First-principles data

Calculations on CoH(PF3)* → Co(PF3)* + H* on Co/Si-terminated CoSi(100) with optB88-vdW//rev-vdW-DF2 (remark: the same calculation in rev-vdW-DF2 missed its lab check) yield an E_TS − E_IS, with the adsorbed reactant as initial state of 0.48 eV. With r2SCAN on HSE06 geometries, we obtain for an O–B defect pair (O(i)–B(Si)) in 4H-SiC (P6_3mc, No. 186) (4H polytype, charge 0, spin 1/2, on the hexagonal site of Si, about C1 symmetry, nucleus: Si with 4 C at 1.87 to 1.89 Å, 4.52 Å from the atom with the most spin) (remark: the isotropic part lacks core polarization) an isotropic HFCC of ²⁹Si of -11.6 MHz and a silicon-29 dipolar hyperfine coupling constant (A∥ − A_iso)/2 of -1.69 MHz. With PBEsol ΔSCF on r2SCAN+rVV10 geometries, we obtain for an O atom (in Cl4HMoO; bonded to H and Mo; donating an H bond to O) of the adsorbed product of the step O-H* + MoOCl4 → O-MoCl4(OH)* on α-cristobalite SiO2(101) with 4.9 single silanols per nm² (coverage 0.61 per nm²) (remark: not checked against measurements; the product may have lower forms) a chemical shift ΔE_b of the oxygen 1s binding energy relative to oxygen bonded to molybdenum in MoOCl4 vapour of -1.43 eV. With r2SCAN-D4//ωB97X-D3(BJ), we obtain for the reactant complex of the gas-phase reaction HN(CH3)2 + Si(OCH3)(OSiH3)3 → CH3OH + Si(OSiH3)3(N(CH3)2) (singlet; second reactant: a molecular model of a methoxy group; surface modeled: silica) (remark: not checked against measurements) a H(298 K) − ΣH(free reactants, 298 K) of -25.9 kJ/mol. Calculations on the gas-phase ion-pair dissociation e⁻ + AlCl3(OH2) → AlCl2(OH2)⁺ + Cl⁻ + e⁻ with r2SCAN-D4//ωB97X-D3(BJ) (remark: not checked against measurements) yield a thermochemical onset at 0 K of 7.99 eV. Calculations on a Ga atom (bonded to 5 O; 2.96 Å from the defect) at an O vacancy (charge +2; the missing O was bonded to 3 In; nearest metals In at 1.9 Å, In at 2.3 Å, In at 2.3 Å, Ga at 3.0 Å and Ga at 3.5 Å) in a-InGaZnO4 (cooling rate 3 K/ps) with HSE06 on r2SCAN geometries (remark: such values missed their lab check; a learned potential made the glass) yield a ⁷¹Ga QCC (C_Q) of 11.0 MHz. With LC-ωPBE-D3(BJ)/SMD//B3LYP-D4, we obtain for the aqueous cleavage of the Si-Si bond of Si(OSiH3)2(SiH3)-SiH3 (a cluster model of silicon under its native oxide) by OH⁻ (3 further explicit waters, etchant at 1 mol/L, associative path) (remark: this method missed its lab check) a Gibbs free energy of the reactant complex relative to the separated reactants at 25 °C of 38.2 kJ/mol, a free-energy difference at 25 °C (first intermediate, an adduct, minus separated reactants) of 7.6 kJ/mol, a free energy of the second transition state (Si–Si bond breaking) with respect to the isolated reactants at 25 °C of 23.3 kJ/mol, a ΔG of the second intermediate vs. separated reactants (bond broken, new group bound to the center, 25 °C) of 5.3 kJ/mol, a ΔG(TS3, H transfer) vs. separated reactants at 25 °C of 2.3 kJ/mol and a Gibbs free energy change from the separated reactants to the product complex at 25 °C of -122.3 kJ/mol. With LAK on r2SCAN geometries, we obtain for SiGe (F-43m) at a substitutional Bi doping level of 2.2×10²⁰ cm⁻³ (Si-site dopant fraction x = 0.926%) (ordered-alloy model without spin-orbit coupling, periodic arrangement of neutral dopant atoms, undoped bulk r2SCAN cell dimensions) (remark: the same calculation in HSE06 missed its lab check) a computed band-gap change ΔE_g for jellium electron doping of the pure host to the same carrier concentration of -0.001 eV, a Drude effective mass of the pure host with as many conduction electrons on a homogeneous positive background of 0.319 m0 and an unscreened plasma frequency of the undoped host with the same number of electrons in a jellium background of 0.968 eV.